Q: What does transition-state theory on optB88-vdW//r2SCAN+rVV10 give for butanethiol adsorbed on α-cristobalite SiO2(101) with 4.9 Si-H per nm² (1.63 nm² cell) (remark: not checked against measurements)?
A: The log10 of the rate constant of molecular desorption in s⁻¹ (150 °C) is 11.3, the log10 of the rate constant of molecular desorption in s⁻¹ (250 °C) is 12.3 and the log10 of the rate constant of molecular desorption in s⁻¹ (350 °C) is 13.0.

Task: estimate the transition-state theory on r2SCAN+rVV10 result for bis(ethylcyclopentadienyl)ruthenium adsorbed on a full inhibitor layer of diethyl disulfide (bound by Et2S2 → 2 C2H5S*; 2.5 per nm²) on bare Ru(0001) (1.57 nm² cell) (remark: not checked against measurements; with estimated vibrations).
Answer: log10 of the rate constant of molecular desorption in s⁻¹ (150 °C) 12.3

Q: What does transition-state theory on ωB97M-V//r2SCAN+rVV10 give for PH3 adsorbed on 2×1-reconstructed Si(100) with both atoms of each dimer terminated by one H apiece (simulation cell cross-section 1.18 nm²) (remark: not checked against measurements)?
A: The log10 of the rate constant of molecular desorption in s⁻¹ (150 °C) is 12.3, the log10 of the rate constant of molecular desorption in s⁻¹ (250 °C) is 12.7, the log10 of the rate constant of molecular desorption in s⁻¹ (350 °C) is 12.9 and the log10 of the rate constant of molecular desorption in s⁻¹ (450 °C) is 13.1.

Task: estimate the transition-state theory on r2SCAN+rVV10 result for tetrakis(ethylmethylamido)hafnium adsorbed on a full inhibitor layer of (dimethylamino)trimethylsilane (bound by SiMe3(NMe2) → SiC5H14N* + ½ H2; 2.0 per nm²) on bare (110) face of tungsten (simulation cell cross-section 1.48 nm²) (remark: not checked against measurements; with estimated vibrations).
Answer: log10 of the rate constant of molecular desorption in s⁻¹ (150 °C) 12.4

Q: What does transition-state theory on rev-vdW-DF2//r2SCAN+rVV10 give for bis(ethylcyclopentadienyl)ruthenium adsorbed on a full inhibitor layer of CF3COOH (bound by CF3COOH → C2O2F3* + ½ H2; 5.6 per nm²), less one molecule per cell, on bare (100) face of TiN (simulation cell cross-section 1.78 nm²) (remark: not checked against measurements; with estimated vibrations)?
A: The log10 of the rate constant of molecular desorption in s⁻¹ (150 °C) is 12.6.

Task: estimate the transition-state theory on rev-vdW-DF2//r2SCAN+rVV10 result for H2O adsorbed on a full inhibitor layer of hexafluoroacetylacetone (enol) (bound by Hhfac → C5HO2F6* + ½ H2; 2.7 per nm²) on bare Cu(111) (1.48 nm² cell) (remark: r2SCAN+rVV10 missed its lab check on layers' densities and losses; includes a rearrangement of the surface).
Answer: log10 of the rate constant of molecular desorption in s⁻¹ (150 °C) 12.4

Q: What does transition-state theory on r2SCAN+rVV10 give for a full inhibitor layer of benzaldehyde (bound by benzaldehyde → benzaldehyde*) on amorphous HfO2 with 6.7 OH per nm² (1.19 nm² cell, 0.8 molecules per nm²) (remark: this method missed its lab check on layers' densities and losses; one more molecule would fit; one patch of a glass that a learned potential made; this layer may not form)?
A: The log10 of the rate constant of molecular desorption in s⁻¹ (150 °C) is 3.0, the log10 of the rate constant of molecular desorption in s⁻¹ (250 °C) is 5.9, the log10 of the rate constant of molecular desorption in s⁻¹ (350 °C) is 7.8 and the log10 of the rate constant of molecular desorption in s⁻¹ (450 °C) is 9.2.

Q: What does transition-state theory on r2SCAN+rVV10 give for tricarbonyl(trimethylenemethane)ruthenium adsorbed on a full inhibitor layer of 3-hexyne (bound by hexyne → C6H9* + ½ H2; 3.3 per nm²) on bare (110) face of molybdenum (simulation cell cross-section 1.54 nm²) (remark: not checked against measurements; with estimated vibrations)?
A: The log10 of the rate constant of molecular desorption in s⁻¹ (150 °C) is 12.9.

Q: What does transition-state theory on HSE06-D3(BJ)//r2SCAN+rVV10 give for H2 adsorbed on amorphous Si3N4 with 4.3 NH2 and 4.3 NH per nm², carrying the product of Ru(tmm)(CO)3 → Ru(tmm)(CO)2* + CO (simulation cell cross-section 1.16 nm²) (remark: not checked against measurements; one patch of a glass that a learned potential made; the slab has a lower form)?
A: The log10 of the rate constant of molecular desorption in s⁻¹ (150 °C) is 12.9, the log10 of the rate constant of molecular desorption in s⁻¹ (250 °C) is 12.9, the log10 of the rate constant of molecular desorption in s⁻¹ (350 °C) is 13.0 and the log10 of the rate constant of molecular desorption in s⁻¹ (450 °C) is 12.9.